Calculated properties

We ran PBEsol on HSE06 geometries on the model's 8 Si atoms bonded to two N and two O in the amorphous Si3N4 in a stack of SiO2 on Si3N4 (model 2) (remark: atoms' shifts narrowly missed their lab check; one small model of the interface; the frozen core made Si's shifts 12% too large in test molecules) and found that its average Si 2p binding-energy shift in the initial-state approximation, referenced to the mean of the silicon atoms inside the amorphous Si3N4 is 0.34 eV, its initial-state Si 2p XPS shift (minimum, referenced to the average peak position inside the amorphous Si3N4 film) is 0.06 eV and its maximum initial-state Si 2p binding energy minus the corresponding average inside the amorphous Si3N4 is 0.58 eV.

When the model's 10 Si atoms bonded to three O and one N in the amorphous SiO2 in a stack of nitrided SiO2 on Si0.75Ge0.25(110) strained to Si is calculated with PBEsol on HSE06 geometries (remark: atoms' shifts narrowly missed their lab check; one small model of the interface; the frozen core made Si's shifts 12% too large in test molecules; includes this model's interface dipole), the mean initial-state ΔBE(Si 2p) relative to the Si0.75Ge0.25 interior average is 1.17 eV, the minimum silicon 2p binding energy shift excluding final-state effects, measured from the average line inside the Si0.75Ge0.25 is 1.01 eV and the max ΔBE(Si 2p), initial state only, vs. the mean line inside the Si0.75Ge0.25 is 1.31 eV.

We ran PBEsol on HSE06 geometries on the model's 8 Si atoms bonded to two C and two N in the 4H-SiC in a stack of nitrogen-containing SiO2 on the ±(0001) surfaces of 4H-SiC (remark: atoms' shifts narrowly missed their lab check; one small model of the interface; the frozen core made Si's shifts 12% too large in test molecules) and found that its mean initial-state Si 2p binding-energy shift (relative to the mean line inside the 4H-SiC) is 0.85 eV, its lowest initial-state Si 2p binding-energy shift (relative to the mean line inside the 4H-SiC) is 0.59 eV and its highest initial-state Si 2p binding-energy shift (relative to the mean line inside the 4H-SiC) is 1.10 eV.

We ran PBEsol on HSE06 geometries on the model's 13 Si atoms bonded to three C and one O in the 4H-SiC in a stack of Al2O3/4H-SiC(0001) interface (remark: atoms' shifts narrowly missed their lab check; one small model of the interface; the frozen core made Si's shifts 12% too large in test molecules) and found that its mean initial-state Si 2p binding-energy shift (relative to the mean line inside the 4H-SiC) is 0.02 eV, its lowest initial-state Si 2p binding-energy shift (relative to the mean line inside the 4H-SiC) is -0.40 eV and its highest initial-state Si 2p binding-energy shift (relative to the mean line inside the 4H-SiC) is 0.32 eV.